| formula | space group | system | method | remark | ε(0) |
|---|---|---|---|---|---|
| HgKRbO2 | I4mm | -1.2% uniaxial strain along [001] | PBE | - | 7.8 |
| delafossite RhCuO2 | - | +3% biaxial strain in the (0001) plane, other dimensions held | PBEsol | doubtful | 13.6 |
| CdK4P2 | R-3m | +3% uniaxial strain along [0001] | LDA | doubtful | 8.4 |
| InNaO2 | R-3m | +0.8% biaxial strain in the (0001) plane | PBE | - | 11.5 |